Computed values

With DFT-LDA, we obtain for (Mg, Ta)-codoped w-AlN with Mg on 16.7% and Ta on 8.33% of cation sites ((0001) film, -2% epitaxial strain, one Al36Mg8Ta4N48 SQS supercell) (remark: the same calculation in r2SCAN+rVV10 missed its lab check) a squared thickness-mode coupling factor k_t² of 6.9 %.